First-principles data

## BaAg3Sb2 [C2/m, No. 12]
r²SCAN+rVV10 results
atomic volume: 25.6 Å³ per atom

## VP2 [I4/mcm, No. 140]
r2SCAN results
site-averaged V spin moment (incl. induced contributions): 0.87 Bohr magnetons